DFT results

CsSrAcBr6 [P-31c] / r2SCAN+rVV10 / nearest neighbours (Ac–Br) 3.04 Å / nearest neighbours (Sr–Br) 3.04 Å / nearest neighbours (Cs–Br) 3.58 Å
Zr2Ir2Au [P4/mbm, tetragonal] / r2SCAN / nearest neighbours (Zr–Ir) 2.68 Å / nearest neighbours (Ir–Au) 2.95 Å
TlGd(SeO4)2 [P-3m1] / r2SCAN / nearest neighbours (Se–O) 1.61 Å / nearest neighbours (Gd–O) 2.27 Å / nearest neighbours (Tl–O) 3.09 Å
Sc2IrGa3 [Fmmm, orthorhombic] / r2SCAN / nearest neighbours (Ir–Ga) 2.47 Å / nearest neighbours (Sc–Ir) 2.86 Å / nearest neighbours (Sc–Ga) 2.94 Å
Ca3PuN4 [C2/m, monoclinic] / r2SCAN / nearest neighbours (Pu–N) 1.97 Å / nearest neighbours (Ca–N) 2.42 Å
GaICl6 [P21] / r2SCAN+rVV10 / nearest neighbours (Ga–Cl) 2.14 Å / nearest neighbours (I–Cl) 2.34 Å
Li4Fe3TeO12 [P2] / r2SCAN+U / nearest neighbours (Fe–O) 1.79 Å / nearest neighbours (Te–O) 1.87 Å / nearest neighbours (Li–O) 1.89 Å
BaCuIn3 [I4mm, tetragonal] / r2SCAN / nearest neighbours (Cu–In) 2.66 Å / nearest neighbours (Ba–In) 3.55 Å
La3Rh4Ga4 [C2/m, monoclinic] / r2SCAN / nearest neighbours (Rh–Ga) 2.49 Å / nearest neighbours (La–Rh) 3.00 Å
Mo3Al2C [P4132, cubic] / r2SCAN / nearest neighbours (Mo–C) 2.15 Å / nearest neighbours (Al–Al) 2.55 Å
FeAs [P63/mmc] / r2SCAN / nearest neighbours (Fe–As) 2.49 Å
HfCuGaAl [Pmmm, orthorhombic] / r2SCAN / nearest neighbours (Cu–Al) 2.78 Å / nearest neighbours (Hf–Ga) 2.78 Å
Ca3Ce2ThN6 [C2/m, monoclinic] / r2SCAN / nearest neighbours (Ce–N) 2.40 Å / nearest neighbours (Th–N) 2.46 Å / nearest neighbours (Ca–N) 2.55 Å
EuCu5Al7 [Imm2, orthorhombic] / r2SCAN / nearest neighbours (Cu–Al) 2.50 Å / nearest neighbours (Cu–Cu) 2.52 Å / nearest neighbours (Al–Al) 2.64 Å / nearest neighbours (Eu–Al) 3.00 Å
Sr2RhAs2 [C2/m, monoclinic] / r2SCAN+rVV10 / nearest neighbours (Rh–As) 2.41 Å / nearest neighbours (Sr–As) 3.06 Å
Ag5AuSn2 [Pbam, orthorhombic] / r2SCAN / nearest neighbours (Au–Sn) 2.92 Å / nearest neighbours (Ag–Ag) 2.95 Å
Cu3AlS4 [I-42m, tetragonal] / r2SCAN / nearest neighbours (Al–S) 2.26 Å / nearest neighbours (Cu–S) 2.26 Å
InGaCr2O6 [R3, rhombohedral] / r2SCAN+U / nearest neighbours (Ga–O) 1.95 Å / nearest neighbours (Cr–O) 1.97 Å / nearest neighbours (In–O) 2.08 Å
MnAu6Zn5 [P2/m, monoclinic] / r2SCAN / nearest neighbours (Au–Zn) 2.69 Å / nearest neighbours (Mn–Au) 2.76 Å
Zr2Cr4Si5 [Ibam] / r2SCAN / nearest neighbours (Si–Si) 2.34 Å / nearest neighbours (Cr–Si) 2.40 Å / nearest neighbours (Zr–Si) 2.65 Å
La3Ni7B2 [R-3m, rhombohedral] / r2SCAN / nearest neighbours (Ni–B) 2.03 Å / nearest neighbours (Ni–Ni) 2.55 Å / nearest neighbours (La–Ni) 2.96 Å
C4H4N2NiO10V4 [Cmcm, orthorhombic] / r2SCAN+rVV10 / nearest neighbours (C–H) 1.08 Å / nearest neighbours (C–N) 1.33 Å / nearest neighbours (V–O) 1.63 Å / nearest neighbours (Ni–O) 2.00 Å
Y2MnCo3 [P63/mmc] / r2SCAN / nearest neighbours (Co–Co) 2.56 Å / nearest neighbours (Mn–Co) 2.62 Å / nearest neighbours (Y–Co) 3.02 Å
Hf2Ni3As3 [Pnma] / r2SCAN / nearest neighbours (Ni–As) 2.29 Å / nearest neighbours (Hf–As) 2.67 Å
Y2AuZn5 [Cmcm, orthorhombic] / r2SCAN / nearest neighbours (Zn–Zn) 2.46 Å / nearest neighbours (Au–Zn) 2.55 Å / nearest neighbours (Y–Zn) 3.02 Å
FrPH [P1, triclinic] / r2SCAN+rVV10 / nearest neighbours (P–H) 1.45 Å / nearest neighbours (Fr–H) 3.00 Å
La2Ir3PdAs4 [P-4m2, tetragonal] / r2SCAN / nearest neighbours (Ir–As) 2.46 Å / nearest neighbours (Pd–As) 2.57 Å / nearest neighbours (La–As) 3.26 Å
Sc2Ni2Rh4B [I4/mmm, tetragonal] / r2SCAN / nearest neighbours (Ni–B) 1.98 Å / nearest neighbours (Rh–B) 2.06 Å / nearest neighbours (Sc–Rh) 2.75 Å
SrPt3Sb2 [C2/m, monoclinic] / r2SCAN / nearest neighbours (Pt–Sb) 2.62 Å / nearest neighbours (Sr–Pt) 3.33 Å / nearest neighbours (Sr–Sb) 3.39 Å
Hf2MnZn [P4/mmm, tetragonal] / r2SCAN / nearest neighbours (Hf–Mn) 2.85 Å / nearest neighbours (Hf–Zn) 2.85 Å
C16H14O6Zn [P21, monoclinic] / r2SCAN+rVV10 / nearest neighbours (H–O) 0.98 Å / nearest neighbours (H–C) 1.08 Å / nearest neighbours (C–O) 1.25 Å / nearest neighbours (C–C) 1.38 Å / nearest neighbours (Zn–O) 1.95 Å
NaBaLaBr6 [P-31c, trigonal] / r2SCAN+rVV10 / nearest neighbours (Na–Br) 2.92 Å / nearest neighbours (La–Br) 2.94 Å / nearest neighbours (Ba–Br) 3.21 Å